NbS2 (space group R-3m) was studied in r2SCAN+D3(BJ), where its density of states within about 0.2 eV of the Fermi energy equals 0.616 states/eV per atom and its average electron speed at the Fermi level equals 4.372 10⁵ m/s.
Within PBEsol, NbMoF6 (space group Fm-3m) is found to have a density of states within about 0.2 eV of the Fermi energy of 0.575 states/eV per atom, a spin polarization ratio near the Fermi energy of -100 % and a maximum atom-resolved spin moment of 2.129 Bohr magnetons.
GdZrSb (space group I4/mmm) (at 4 GPa) was studied in LDA (VWN), where its density of states within about 0.2 eV of the Fermi energy equals 0.982 states/eV per atom, its spin polarization ratio near the Fermi energy equals -28.69 % and its maximum atom-resolved spin moment equals 7.069 Bohr magnetons.
Ti3Rh (space group Cmcm) was studied in r2SCAN, where its density of states within about 0.2 eV of the Fermi energy equals 0.840 states/eV per atom, its shear modulus (VRH average) equals 64.81 GPa, its Young's modulus (Voigt–Reuss–Hill average) equals 170.4 GPa, its ν (Hill average) equals 0.315, its aggregate compressional wave velocity V_P equals 6.046 km s⁻¹ and its speed of sound (shear waves, polycrystal) equals 3.144 km s⁻¹.
Within PBEsol, V2Ni3Pd3 (space group Fmmm) is found to have a density of states within about 0.2 eV of the Fermi energy of 1.157 states/eV per atom, a spin polarization ratio near the Fermi energy of 93.53 %, a shear modulus (VRH average) of 100.0 GPa, a Young's modulus (Voigt–Reuss–Hill average) of 260.3 GPa, a maximum atom-resolved spin moment of 1.124 Bohr magnetons and a ν (Hill average) of 0.301.
CeCdPO (space group R-3m) (lattice fixed to that of CeZnPO) was studied in PBEsol, where its density of states within about 0.2 eV of the Fermi energy equals 1.561 states/eV per atom, its spin polarization ratio near the Fermi energy equals 63.81 % and its maximum atom-resolved spin moment equals 0.651 Bohr magnetons.
Ga3SbSTe5 (space group R3m) was studied in r2SCAN+D3(BJ), where its density of states within about 0.2 eV of the Fermi energy equals 0.291 states/eV per atom.
Within rMS-RPBEl, Ti2WAl2 (space group C2/m) (ε_biax = -1.2% in the (001) plane) is found to have a density of states within about 0.2 eV of the Fermi energy of 0.653 states/eV per atom.
Within LDA, Tl2WBr6 (space group Fm-3m) is found to have a density of states within about 0.2 eV of the Fermi energy of 0.892 states/eV per atom.
Pb2Sn2MgS5 (space group R3m) (8 GPa) was studied in PBEsol, where its density of states within about 0.2 eV of the Fermi energy equals 0.068 states/eV per atom.
PtSn4-type IrSn4 (ε_biax = -2.4% in the (010) plane) was studied in PBEsol (remark: doubtful), where its density of states within about 0.2 eV of the Fermi energy equals 0.327 states/eV per atom.
Within r2SCAN, Fe4Ni3Mn (space group Pmmm) is found to have a density of states within about 0.2 eV of the Fermi energy of 0.634 states/eV per atom, a spin polarization ratio near the Fermi energy of -57.87 % and a maximum atom-resolved spin moment of 3.612 Bohr magnetons.
Within r2SCAN, TiMoP2 (space group P6_3/mmc) is found to have a density of states within about 0.2 eV of the Fermi energy of 0.492 states/eV per atom, a shear modulus (VRH average) of 112.9 GPa, a Young's modulus (Voigt–Reuss–Hill average) of 280.1 GPa, an elastic constant C11 of 259.7 GPa, an elastic constant C12 of 99.34 GPa and an elastic constant C13 of 144.4 GPa.
Within HSE06, In4GeTe3 (space group I4/mmm) is found to have a density of states within about 0.2 eV of the Fermi energy of 0.265 states/eV per atom.
TiPt3Zn2 (space group P4/mmm) was studied in WC, where its density of states within about 0.2 eV of the Fermi energy equals 0.566 states/eV per atom.
Within r2SCAN+SOC, CaIrSiSn (space group Cmc2_1) (2 GPa) is found to have a density of states within about 0.2 eV of the Fermi energy of 0.302 states/eV per atom.
Ru2Ni3Al3Si2 (space group Amm2) (+2% biaxial strain in the (001) plane) was studied in HISS, where its density of states within about 0.2 eV of the Fermi energy equals 0.172 states/eV per atom, its E(ε) − E(0) equals 12.36 meV atom⁻¹ and its average in-plane stress (tensile positive) equals 8.053 GPa.
Within PBEsol, MoSiC2 (space group P-4m2) (2.5 GPa) is found to have a density of states within about 0.2 eV of the Fermi energy of 0.670 states/eV per atom and an average electron speed at the Fermi level of 3.935 10⁵ m/s.
Au2In4Sb (space group I4mm) was studied in OFR2, where its density of states within about 0.2 eV of the Fermi energy equals 0.406 states/eV per atom.
K2NiF4-type Sr2VO4 was studied in r2SCAN, where its density of states within about 0.2 eV of the Fermi energy equals 0.282 states/eV per atom, its spin polarization ratio near the Fermi energy equals 97.24 % and its maximum atom-resolved spin moment equals 0.998 Bohr magnetons.
Within SCAN, In2Cu2BiSb (space group P-4m2) (remark: doubtful: the k-mesh, or the interpolation on it, may be too coarse) is found to have a density of states within about 0.2 eV of the Fermi energy of 0.480 states/eV per atom.
Within LDA, Zr3Co2Cu3 (space group P-62m) (uniaxially strained by -2.25% along [0001]) is found to have a density of states within about 0.2 eV of the Fermi energy of 0.850 states/eV per atom.
Within PBEsol, MoCoSi (space group F-43m) is found to have a density of states within about 0.2 eV of the Fermi energy of 1.411 states/eV per atom, an average electron speed at the Fermi level of 1.869 10⁵ m/s, a spin polarization ratio near the Fermi energy of 27.61 %, a shear modulus (VRH average) of 89.67 GPa, a Young's modulus (Voigt–Reuss–Hill average) of 237.2 GPa and a maximum atom-resolved spin moment of 0.267 Bohr magnetons.
PdGe2 (space group C2/m) was studied in PBEsol, where its density of states within about 0.2 eV of the Fermi energy equals 0.346 states/eV per atom.
SrCo3O4 (space group Cmmm) was studied in r2SCAN (remark: doubtful), where its density of states within about 0.2 eV of the Fermi energy equals 0.571 states/eV per atom and its spin polarization ratio near the Fermi energy equals -98.83 %.
Within r2SCAN+D3(BJ), Sn2S3Te (space group P3m1) is found to have a density of states within about 0.2 eV of the Fermi energy of 0.209 states/eV per atom, a shear modulus (VRH average) of 15.32 GPa, a Young's modulus (Voigt–Reuss–Hill average) of 39.58 GPa, an elastic constant C11 of 92.21 GPa, an elastic constant C12 of 39.88 GPa and an elastic constant C13 of 13.31 GPa.
Within r2SCAN-L, Cu7Si2 (space group P-3m1) is found to have a density of states within about 0.2 eV of the Fermi energy of 0.243 states/eV per atom.
Within HSE12s, Co3Pd4Ni (space group Pmm2) (under uniaxial strain of +1% in the [010] direction, other dimensions fixed) is found to have a density of states within about 0.2 eV of the Fermi energy of 0.334 states/eV per atom, a spin polarization ratio near the Fermi energy of -37.83 % and a maximum atom-resolved spin moment of 2.666 Bohr magnetons.
Within PBEsol, PbGe7 (space group P-4m2) is found to have a density of states within about 0.2 eV of the Fermi energy of 0.087 states/eV per atom, a shear modulus (VRH average) of 34.12 GPa, a Young's modulus (Voigt–Reuss–Hill average) of 85.88 GPa, an elastic constant C11 of 108.2 GPa, an elastic constant C12 of 29.55 GPa and an elastic constant C13 of 41.30 GPa.
AgCuCl6 (space group R-3) (4.5 GPa) was studied in SCAN+rVV10, where its density of states within about 0.2 eV of the Fermi energy equals 0.824 states/eV per atom.
Within PBEsol, TiMnCo4 (space group F-43m) is found to have a density of states within about 0.2 eV of the Fermi energy of 1.129 states/eV per atom, a spin polarization ratio near the Fermi energy of -42.58 %, a shear modulus (VRH average) of 91.52 GPa, a Young's modulus (Voigt–Reuss–Hill average) of 236.3 GPa, an elastic constant C11 of 287.5 GPa and an elastic constant C12 of 139.3 GPa.
YPd2Mg3 (space group P6/mmm) was studied in r2SCAN-L, where its density of states within about 0.2 eV of the Fermi energy equals 0.569 states/eV per atom.